Computed values

r2SCAN predicts that an osmium-on-aluminum antisite defect (Os$_{\mathrm{Al}}$) in Os-Al compound Os$_{2}$Al$_{3}$ (I4/mmm, #139) (Wyckoff site of multiplicity 2 (4/mmm)) has a defect relaxation volume (125-site supercell) of 2.3 Å3, a QTAIM charge of the Os antisite atom of -0.08 e and a local magnetic moment on the Os antisite atom of 1.29 Bohr magnetons.

RPBE predicts that Sn on Al's site in B2 RuAl (Pm-3m) (remark: not checked against measurements) has a relaxation volume ΔV$_{rel}$ of 6.9 Å3, a rate of change of formation energy with (001) in-plane biaxial tensile strain of -89 meV/% and a dE_f/dε (uniaxial stress ∥ [100], tensile ε > 0) of -30 meV/%.

r2SCAN gives In on Si's site in NiSi2 (Fm-3m) (remark: not checked against measurements) a relaxation volume ΔV$_{rel}$ of 8.8 Å3, a rate of change of formation energy with (001) in-plane biaxial tensile strain of -54 meV/% and a dE_f/dε (uniaxial stress ∥ [100], tensile ε > 0) of -16 meV/%.

r2SCAN predicts that a copper dopant on a nickel site (Cu$_{\mathrm{Ni}}$) in B2 NiAl (Pm$\bar{3}$m, #221) (remark: not checked against measurements) has a relaxation volume ΔV$_{rel}$ of 2.0 Å3, a rate of change of formation energy with (001) in-plane biaxial tensile strain of -16 meV/% and a dE_f/dε (uniaxial stress ∥ [100], tensile ε > 0) of -5 meV/%.

r2SCAN gives interstitial Ge in diamond cubic Si (Fd-3m) (in its lowest form at each charge) a relaxation volume in charge state 0 of 15.1 Å3, a minimum dE_f/dε over defect orientations for biaxial tensile strain in the (001) plane, charge state 0 of -148 meV/%, a (dE_f/dε_∥)_max over orientations, (001) biaxial strain, tension positive, q = 0 of -99 meV/%, a lowest slope of formation energy vs. tensile strain among defect orientations, uniaxial stress along [110], charge 0 of -131 meV/% and a strain derivative of the defect formation energy for uniaxial stress along [110] (tensile strain positive), charge state 0, maximum over defect orientations of -7 meV/%.

r2SCAN predicts that Pd on Si's site in PdSi (Pnma) has a defect relaxation volume (96-site supercell) of 2.2 Å3 and a QTAIM charge of the Pd antisite atom of -0.41 e.

HSE06 predicts that Cu on Al's site in alpha-Al2O3 (R-3c) (in its lowest form at each charge) (remark: not checked against measurements) has a relaxation volume for q = -1, E$_{F}$ at the VBM of 5.2 Å3 and a relaxation volume in charge state -1 with the Fermi level at the conduction band minimum of -3.0 Å3.

DD-r2SCAN gives the gallium interstitial (Ga$_{\mathrm{i}}$) in A-type La$_{2}$O$_{3}$ (lowest-energy state along the hop path) (remark: a rival form or path lies close; not checked against measurements) a relaxation volume for q = +1, E$_{F}$ at the VBM of 17.8 Å3 and a relaxation volume in charge state +1 with the Fermi level at the conduction band minimum of 18.3 Å3.

PBEsol gives the fluorine interstitial (F$_{\mathrm{i}}$) in rutile SnO$_{2}$ (lowest-energy state along the hop path) (remark: not checked against measurements) a relaxation volume for q = -1, E$_{F}$ at the VBM of 1.9 Å3 and a relaxation volume in charge state -1 with the Fermi level at the conduction band minimum of -6.7 Å3.

r2SCAN gives off-center O on Pd's site in PdAl (P213) a defect relaxation volume (216-site supercell) of 0.4 Å3, a minimum interatomic distance between the defect atom and Al of 1.84 Å, an O defect-atom offset from the site center, Δr of 1.26 Å and a Bader net charge of the oxygen atom forming the defect of -1.76 e.

RPBE predicts that an aluminum dopant on a tantalum site (Al$_{\mathrm{Ta}}$) in cubic TaC (remark: not checked against measurements) has a relaxation volume ΔV$_{rel}$ of -2.6 Å3, a rate of change of formation energy with (001) in-plane biaxial tensile strain of 83 meV/% and a dE_f/dε (uniaxial stress ∥ [100], tensile ε > 0) of 35 meV/%.

DD-r2SCAN predicts that Ni on B's site in BN (F-43m) (in its lowest form at each charge) (remark: not checked against measurements) has a relaxation volume for q = +1, E$_{F}$ at the VBM of 8.1 Å3, a relaxation volume in charge state +1 with the Fermi level at the conduction band minimum of 8.7 Å3, a slope of defect formation energy vs. (001) biaxial tensile strain, charge state +1, Fermi level at VBM of -324 meV/%, a dE_f/dε for uniaxial stress ∥ [110] (ε > 0 in tension, q = +1, E$_{F}$ = E$_{VBM}$, min. over orientations) of -192 meV/% and a maximum strain derivative of the defect formation energy over orientations, uniaxial tension along [110], charge state +1, Fermi level at the VBM of -135 meV/%.

DD-r2SCAN gives a palladium dopant on a zirconium site (Pd$_{\mathrm{Zr}}$) in monoclinic ZrO$_{2}$ (minimum-energy configuration at every charge state) (remark: not checked against measurements) a relaxation volume in charge state 0 of -1.6 Å3, a rate of change of formation energy with (001) in-plane biaxial tensile strain at charge 0 of 114 meV/% and a strain derivative of the defect formation energy under uniaxial tension along [100], charge state 0 of -3 meV/%.

r2SCAN gives the hydrogen–nitrogen complex (H$_{\mathrm{i}}$–N$_{\mathrm{O}}$) in anatase TiO$_{2}$ (I4$_{1}$/amd, #141) (minimum-energy configuration at every charge state) (remark: not checked against measurements) a relaxation volume in charge state 0 of 2.3 Å3, a rate of change of formation energy with (001) in-plane biaxial tensile strain at charge 0 of -34 meV/%, a lowest slope of formation energy vs. tensile strain among defect orientations, uniaxial stress along [100], charge 0 of -31 meV/% and a strain derivative of the defect formation energy for uniaxial stress along [100] (tensile strain positive), charge state 0, maximum over defect orientations of 4 meV/%.

PBEsol predicts that an indium dopant on a scandium site (In$_{\mathrm{Sc}}$) in L12 Al$_{3}$Sc (Pm$\bar{3}$m, #221) (remark: not checked against measurements) has a relaxation volume ΔV$_{rel}$ of 9.7 Å3, a rate of change of formation energy with (001) in-plane biaxial tensile strain of -87 meV/% and a dE_f/dε (uniaxial stress ∥ [100], tensile ε > 0) of -36 meV/%.

r2SCAN predicts that a nickel dopant on an yttrium site (Ni$_{\mathrm{Y}}$) in cubic Y$_{2}$O$_{3}$ (Ia$\bar{3}$, #206) (minimum-energy configuration at every charge state) (remark: not checked against measurements) has a relaxation volume for q = -1, E$_{F}$ at the VBM of -7.5 Å3 and a relaxation volume in charge state -1 with the Fermi level at the conduction band minimum of -11.8 Å3.

HSE06 gives the carbon–aluminum complex (C$_{\mathrm{O}}$–Al$_{\mathrm{Hf}}$) in HfZrO$_{4}$ (hafnium zirconium oxide) (Pc, #7) (ordered alloy, ground-state structure in each charge state) (remark: not checked against measurements) a relaxation volume for q = +3, E$_{F}$ at the VBM of 4.9 Å3, a relaxation volume in charge state +3 with the Fermi level at the conduction band minimum of 10.1 Å3, a slope of defect formation energy vs. (001) biaxial tensile strain, charge state +3, Fermi level at VBM of -130 meV/% and a formation energy change per unit tensile strain under [100] uniaxial stress, q = +3, E$_{F}$ at the valence band maximum of -79 meV/%.

HSE06 gives the vacancy–nitrogen complex (Va$_{\mathrm{In}}$–N$_{\mathrm{O}}$) in InGaZnO$_{4}$ (indium gallium zinc oxide) (P2/m, #10) (cation-ordered structure, lowest-energy configuration for each charge state) (remark: not checked against measurements) a relaxation volume for q = +1, E$_{F}$ at the VBM of 7.5 Å3 and a relaxation volume in charge state +1 with the Fermi level at the conduction band minimum of 11.2 Å3.

HSE06 predicts that the hydrogen–vacancy complex (H$_{\mathrm{i}}$–Va$_{\mathrm{C}}$) in 4H-SiC (minimum-energy configuration at every charge state) (remark: not checked against measurements) has a relaxation volume for q = +1, E$_{F}$ at the VBM of 1.1 Å3, a relaxation volume in charge state +1 with the Fermi level at the conduction band minimum of 1.5 Å3, a slope of defect formation energy vs. (001) biaxial tensile strain, charge state +1, Fermi level at VBM of 26 meV/%, a dE_f/dε for uniaxial stress ∥ [100] (ε > 0 in tension, q = +1, E$_{F}$ = E$_{VBM}$, min. over orientations) of -29 meV/% and a maximum strain derivative of the defect formation energy over orientations, uniaxial tension along [100], charge state +1, Fermi level at the VBM of 90 meV/%.

r2SCAN predicts that an aluminum interstitial (Al$_{\mathrm{i}}$) in Zr-Al compound Zr$_{4}$Al$_{3}$ (P6/mmm, #191) (remark: a host atom left its site as it relaxed) has a defect relaxation volume (189-site supercell) of 23.0 Å3 and a minimum interatomic distance between the defect atom and Zr of 2.47 Å.

PBEsol gives the chlorine interstitial (Cl$_{\mathrm{i}}$) in AlN (aluminum nitride) (lowest-energy state along the hop path) (remark: not checked against measurements) a relaxation volume for q = +1, E$_{F}$ at the VBM of 16.7 Å3 and a relaxation volume in charge state +1 with the Fermi level at the conduction band minimum of 23.3 Å3.

r2SCAN predicts that hydrogen trapped by the aluminum vacancy in Ir-Al compound IrAl (Pm$\bar{3}$m, #221) (nearest neighbors of H: 2 Ir) (remark: the real crystal is probably full of vacancies, unlike this ideal one; rough, from a coarse k-mesh) has a relaxation volume ΔV$_{rel}$ of -4.9 Å3.

HSE06 gives the copper interstitial (Cu$_{\mathrm{i}}$) in monoclinic Ga$_{2}$O$_{3}$ (lowest-energy state along the hop path) (remark: not checked against measurements) a relaxation volume for q = +1, E$_{F}$ at the VBM of 11.2 Å3 and a relaxation volume in charge state +1 with the Fermi level at the conduction band minimum of 18.6 Å3.

HSE06 predicts that the phosphorus–oxygen complex (P$_{\mathrm{Si}}$–O$_{\mathrm{N}}$) in beta-Si$_{3}$N$_{4}$ (P6$_{3}$/m, #176) (minimum-energy configuration at every charge state) (remark: not checked against measurements) has a relaxation volume in charge state 0 of 0.1 Å3, a rate of change of formation energy with (001) in-plane biaxial tensile strain at charge 0 of -111 meV/%, a lowest slope of formation energy vs. tensile strain among defect orientations, uniaxial stress along [100], charge 0 of -66 meV/% and a strain derivative of the defect formation energy for uniaxial stress along [100] (tensile strain positive), charge state 0, maximum over defect orientations of 12 meV/%.